Within PBEsol on r²SCAN geometries, vacancy-mediated migration of tungsten in hafnium nitride (HfN) (Fm-3m, No. 225) (substituting for Hf, as a complex with a vacant Hf site) (remark: not checked against measurements; activation energies built on it missed their lab check) is found to have a migration barrier in all three dimensions of 4.49 eV and an energy of the highest solute–vacancy exchange transition state above the lowest-energy solute–vacancy pair of 4.49 eV. Within RPBE//r²SCAN+rVV10, the reaction H2 → H* + H* on pristine Ru(0001) (1.01 nm² surface unit cell) (remark: not checked against measurements) is found to have a reaction energy with the products still adsorbed, referenced to the separated reactants of -0.87 eV. The reaction Si-H* + MoO2Cl2 → Si-MoO2Cl* + HCl (ligand exchange on a hydrogen-ended surface) on Si0.5Ge0.5 (100) (2x1, H termination, 1 H/dimer atom) (surface cell area 1.22 nm²) was studied in HSE06-D3(BJ)//r²SCAN+rVV10 with a CCSD(T) cluster correction (remark: not checked against measurements; one random arrangement of the alloy), where its ΔE_des of the gaseous product equals 0.27 eV. Within transition-state theory on optB88-vdW//r²SCAN+rVV10, the reaction O-H* + SiH3(NiPr2) → O-SiH2(NiPr2)* + H2 (SiH3(NiPr2) = (diisopropylamino)silane) on a-SiO2 (4.1 OH/nm²) (1.45 nm² supercell, gas pressure 10 Pa) (remark: r2SCAN+rVV10 missed its lab check on sticking probabilities; one patch of a glass that a learned potential made; the adsorbed and transition states count from slightly different forms of the surface; the slab has a lower form; with estimated vibrations) is found to have a common logarithm of the net per-site reaction rate in s⁻¹ at 150 °C, competition from other reactions ignored of -7.0, a common logarithm of the net per-site reaction rate in s⁻¹ at 250 °C, competition from other reactions ignored of -5.8, a common logarithm of the net per-site reaction rate in s⁻¹ at 350 °C, competition from other reactions ignored of -5.3 and a common logarithm of the net per-site reaction rate in s⁻¹ at 450 °C, competition from other reactions ignored of -5.0. Within rev-vdW-DF2, SiH2Cl2* → SiHCl2* + H* on the Si-terminated NiSi2(111) surface (remark: this method missed its lab check) is found to have a barrier height from the adsorbed reactant to the transition state of 0.50 eV and a transition-state energy relative to the gas-phase reactant of 0.14 eV. Within harmonic transition-state theory on r²SCAN+rVV10//rev-vdW-DF2, the reaction HCOOH* → HCOO* + H* on Mo(110) precovered with 10.7 F per nm² (1.12 nm² cell) (remark: the same calculation in rev-vdW-DF2 missed its lab check on clean surfaces' barriers; the layer has a lower arrangement that the search missed; the barrier may be too high, as the path starts above the reactants' lowest state; any barrier to entering the layer is left out) is found to have a log10 of the reactive sticking probability at 300 °C, assuming no blocking by the layer of 0.0. The etch step Cl2(g) → Cl (held as an anion, near the surface but with no covalent bond to it) + Cl (on a further Si and a further Si), with the surface's Si-Si parted (the first reaction of Cl2 near the Si-Si back bond of (*Si)SiCl3; once the site has reacted with 2 Cl2; Ge in place of one of the site's Si neighbours) on Si(100)-(2×1) surface with every surface dimer terminated by one Cl per atom (surface unit cell of 1.18 nm²) was studied in r²SCAN+rVV10 (remark: includes the strain of a crowded layer), where its zero-point energy correction to the activation barrier, relative to the adsorbed state equals 0.01 eV, its ΔZPE of the transition state relative to the separated reactants equals 0.02 eV, its ZPE contribution to the adsorption energy of the unreacted adsorbed state equals 0.01 eV and its zero-point vibrational energy correction to the reaction energy, separated reactants to product equals 0.03 eV. Within transition-state theory on r²SCAN+rVV10, the reaction Si-O + NH3 → Si-NH2 + H-O of one molecule with one Si-O bond in amorphous phase of Si4O5N2 (at one 1.67 Å bond selected for low transition-state and product energies, attacked Si coordinated by 3 O and 1 N, leaving O by 2 Si, Si–O–Si angle 91°) (remark: not checked against measurements; a learned potential made the glass; other bonds change too; the highest of 2 saddles; no tunnelling or back reaction) is found to have a lg r at 400 °C (reaction frequency r per bond in s⁻¹, gas uptake equilibrated at 1 bar) of 2.0 and a lg r at 900 °C (reaction frequency r per bond in s⁻¹, gas uptake equilibrated at 1 bar) of 3.2. Within HSE06 on r²SCAN geometries, a Zn atom (bonded to 4 O; 3.24 Å from the defect) at interstitial H (charge -1; as H on metal; nearest metals Zn at 1.7 Å, Ga at 1.8 Å, Zn at 2.2 Å, Ga at 2.9 Å and Ga at 3.1 Å) in amorphous InGaZnO4 of low density (5.53 g/cm³) (remark: such values missed their lab check; a learned potential made the glass; usually not the lowest form at this charge) is found to have a ⁶⁷Zn NQCC (C_Q) of 30.4 MHz. Within scalar-relativistic r²SCAN, a pair of neutral Cu and Nb atoms in vacuum (lowest electronic state identified) is found to have an energy of the highest occupied orbital at an internuclear distance of 1.3 Å of -4.11 eV, an energy of the highest occupied orbital at an internuclear distance of 1.4 Å of -4.02 eV, an energy of the highest occupied orbital at an internuclear distance of 1.5 Å of -3.85 eV, an energy of the highest occupied orbital at an internuclear distance of 1.6 Å of -3.67 eV, an energy of the highest occupied orbital at an internuclear distance of 1.8 Å of -3.94 eV and an energy of the highest occupied orbital at an internuclear distance of 2 Å of -3.99 eV. Within DFT-r2SCAN, rhodium incorporated on the zirconium sublattice in monoclinic zirconia (P21/c, No. 14) is found to have a Bader charge of the Rh atom in charge state +4 of 1.98 e, a Bader charge of the Rh atom in charge state +2 of 1.99 e, a Bader charge of the Rh atom in charge state +1 of 1.83 e, a Bader charge of the Rh atom in charge state 0 of 1.68 e, a Bader charge of the Rh atom in charge state -1 of 1.41 e and a Bader charge of the Rh atom in charge state -3 of 0.64 e. *CHCHCHCHCO + *O → *CCHCHCHCO + *OH on Rh(111) was studied in harmonic transition-state theory on optB88-vdW//rev-vdW-DF2 (remark: the same calculation in rev-vdW-DF2 missed its lab check on barriers), where its log10 of the forward rate constant in s⁻¹ at 200 °C, per site at unit coverages equals -1.7, its log10 of the forward rate constant in s⁻¹ at 300 °C, per site at unit coverages equals 1.0, its log10 of the forward rate constant in s⁻¹ at 400 °C, per site at unit coverages equals 2.8 and its log10 of the backward rate constant in site⁻¹ s⁻¹ at 300 °C and unit coverages equals 3.4. Within r²SCAN+rVV10, TiCl4 on p(2×1)-O/W(110), 0.5 ML O in threefold hollows (coverage 0.88 per nm², reacted: split into TiCl3 (on O and W) and Cl (on W), 1 Ti-Cl bond opened) (remark: not checked against measurements; other products may be lower) is found to have a ΔE_ads, reactive, from the gas phase (exothermic < 0) of -2.61 eV. An O atom (neighbours Zn at 1.95 Å (which has 4 O), Zn at 2.01 Å (4 O), In at 2.04 Å (4 O), Zn at 2.34 Å (5 O); 3.06 Å from the defect) at an O vacancy (charge 0; the missing O was bonded to 3 In and 1 Zn; nearest metals Zn at 1.7 Å, In at 2.1 Å, In at 2.1 Å, In at 2.6 Å and In at 3.5 Å) in amorphous In-Ga-Zn-O (In:Ga:Zn = 2:1:1) was studied in LAK on r²SCAN geometries (remark: such values missed their lab check; a learned potential made the glass), where its electric quadrupole coupling constant C_Q of the O-17 nucleus equals -2.08 MHz and its electric field gradient asymmetry parameter equals 0.57. Within r²SCAN on r²SCAN+rVV10 geometries, an unsupported slab model of β-Ga2O3(010) built from 3 cation layers of the C2/m crystal (12.2 x 3.0 x 5.8 Å reference cell for hkl, uncovered surfaces) (remark: not checked against measurements; the film left that phase as it relaxed, and what it became depends on the search) is found to have a slab energy in excess of the bulk crystal divided by the total area of both surfaces of 1.114 J m-2, an energy relative to the bulk β (C2/m) phase of 800.9 meV per cation and a size of the vacuum-level shift from one face to the other of 0.00 eV. Within HSE06 on r²SCAN geometries, the APB on (110) in indium phosphide (InP) (F-43m, No. 216) (electron-doped to 10×10²⁰ free carriers/cm³, after lateral sliding from ideal registry) (remark: not checked against measurements; the cell has little or no gap) is found to have a fault energy per unit area of 417 mJ/m².